Crystal, Space group, Method, Remark, min. optical phonon freq. at Γ (imag. as negative) [cm^-1]
InAlTe3, Cc, PET-OMAD-S (machine-learned potential), -, 35.63
Ga8GePt6, R-3, PET-OMAD-S (machine-learned potential), -, 62.95
GeSSnTe, Pm, rVV10, -, 27.43
AsHfSbZr, P-3m1, DFT (PBEsol), -, 84.70
CsMoO6Te, P312, PET-OMat-S (machine-learned potential), -, 51.03
GaGeSb, R-3m, SevenNet-l3i5 (machine-learned potential), -, 43.12
Sc2Ni2Si, Immm, PET-OMat-S (machine-learned potential), -, 132.2
HfNbPd, P4/nmm, MACE-MPA-0 (machine-learned potential), -, 62.20
KSrBi, P63/mmc, MACE-MPA-0 (machine-learned potential), -, 47.42
Co2NiW, I4/mmm, EAM (force field), doubtful: it relaxed to a cell whose proportions differ from the given one's by over 8%, 126.6
Pt2CuZn, R-3m, DFT (PBEsol), -, 54.90
HfPtPd2, Cmcm, DFT (PBEsol), -, 90.06
Mn3SiTa2, P63/mmc, DFT (PBEsol), -, 83.77
Ga5La6Zn, Immm, PET-MAD-S 1.6 (machine-learned potential), -, -35.75
SbP5, P21/m, SevenNet-l3i5 (machine-learned potential), -, 48.44
Mg6Y2Zr, P6/mmm, PET-OMat-S (machine-learned potential), -, 72.58
Bi2SSb2Te5, P2/m, rVV10, -, 25.95
Sc2PdSi2, P4/mbm, PET-OMAD-S (machine-learned potential), -, 85.98
SrInAlGe2, P3m1, PET-MAD-S 1.6 (machine-learned potential), -, 76.48
OSZn2, I-42d, SevenNet-0 (machine-learned potential), -, 95.33
Co3Ge3PdSi, Cm, SevenNet-l3i5 (machine-learned potential), -, 38.54
AgCl6Cs2Ir, Fm-3m, DFT (PBEsol), -, 50.79
Mg2ScCu, I4/mmm, PET-OMat-S (machine-learned potential), -, 59.20
Ir3Si2, P-3m1, DFT (PBEsol), -, 141.3